{"compound": "diamond cubic Si", "system": "substitutional Cd (Cd_Si), charge -1, spin 1/2, about Cs symmetry, nucleus: Si with 4 Si at 2.36 Å, 3.72 Å from the atom with the most spin, mean of 2 alike", "method": "HSE", "remark": "sensitive to the k-mesh", "Voronoi atomic spin population ρ [electrons]": 0.035, "integrated s spin density inside the atomic PAW sphere [electrons]": 0.003, "atomic p spin population ρp (PAW sphere) [electrons]": 0.014, "integrated d spin density inside the atomic PAW sphere [electrons]": 0.001}
{"compound": "4H-CSi", "system": "complex formed by a Si vacancy defect and the H interstitial (v_Si–H_i), 4H polytype, charge -1, spin 1, on the hexagonal site of Si, about C3v symmetry, nucleus: Si with 4 C at 1.88 to 1.89 Å, 4.65 Å from the atom with the most spin, mean of 3 alike", "method": "PBEsol on HSE06 geometries", "Voronoi atomic spin population ρ [electrons]": 0.004}
{"compound": "monoclinic HfO2", "space_group": "P21/c", "system": "Li on Hf's site, charge -2, spin 1/2, about C1 symmetry, nucleus: Hf with 7 O at 2.03 to 2.22 Å, 2.14 Å from the atom with the most spin", "method": "PBEsol on HSE06 geometries", "remark": "this charge is never the stable one", "Voronoi atomic spin population ρ [electrons]": -0.012}